Calculated properties

Si(100)-(2×1) surface with two H per dimer (one on each atom) versus an amorphous SiO2 surface with 4.1 OH sites per nm², initial uptake of bis(acetylacetonato)dicarbonylruthenium with no inhibitor, precursor at 10 Pa by transition-state theory on ωB97M-V//r²SCAN+rVV10 (no better than guessing on published processes) (remark: r2SCAN+rVV10 missed its lab check on sticking probabilities; first steps on ideal surfaces, not a film's selectivity; one patch of a glass that a learned potential made; the slab has a lower form; this approach missed its lab check on selectivity; uptake on H-terminated Si may be too low; uptake on SiO2 is rough) → log10 of the ratio of the uptake rate on H-terminated Si to that on SiO2 at 250 °C -3.2, log10 of the ratio of the uptake rate on H-terminated Si to that on SiO2 at 350 °C -2.9